Simulation summary

With PET-MAD-S 1.6 (machine-learned potential), we obtain for tetragonal Ba1 Li2 S4 Si1 [#121] a bulk elastic modulus of 45 GPa.
Calculations on cubic N1 Sn1 V3 [#221] with PET-MAD-S 1.6 (machine-learned potential) yield a formation energy from the elements of -0.63 eV per atom.
With r2SCAN, we obtain for rhombohedral Ge2 N4 Sn1 [#160] an atomic volume of 11.0 Å3/atom.
With HSE06, we obtain for tetragonal Nb1 Ta1 V1 [#107] a N(E) within ~0.2 eV of EF of 1.240 states/eV per atom, an average band velocity magnitude at EF of 4.563 10⁵ m/s, an elastic constant C11 of 292.6 GPa, an elastic constant C12 of 131.1 GPa, an elastic constant C13 of 156.1 GPa and an elastic constant C33 of 268.7 GPa.
Calculations on SrMgPdGe2 [I-4m2] with BLYP yield an atomic volume of 22.6 Å3/atom.
With HISS, we obtain for monoclinic Au4 Ca1 Sr1 Y2 Zn4 [#12] (+1.2% (001) biaxial strain) (remark: doubtful: the average over energy may be far from the value at the Fermi level itself, and can even change the other way) a N(E) within ~0.4 eV of EF of 0.503 states/eV per atom.
Calculations on trigonal Ba1 F6 Mn1 Zn1 [#149] with HSE06 yield an atomic volume of 16.3 Å3/atom.
With r2SCAN, we obtain for cubic Cr1 Ir3 [#221] (+0.75% (110) biaxial strain) an atomic volume of 13.9 Å3/atom.